Simulation summary

AuPd (R3̄m), (0001) biaxial strain, ε = -0.5%
functional: GGA-PBEsol
volume: 15.9 Å³/atom

Ge₂Sb₂Te₅ (P1̄)
functional: PET-MAD-S 1.6 (machine-learned potential)
volume: 31.7 Å³/atom